Simulation summary

1. zinc-blende aluminium phosphide [F-43m], interstitial Ni atom: DFT-HSE06 distance from the Ni atom to its nearest neighbour, P (charge +1) 2.34 Å